DFT results

| compound | symmetry | functional | result |
|---|---|---|---|
| La₂Ag₂Ga | C2/m | DFT (r2SCAN) | resistivity times mean free path along worst axis 32.0 ×10⁻¹⁶ Ω m² |
| Hf₃Zr₃CoAl₂ | P6̄2m | DFT (r2SCAN) | resistivity times mean free path along worst axis 23.4 ×10⁻¹⁶ Ω m²; spin polarisation of current 9 % |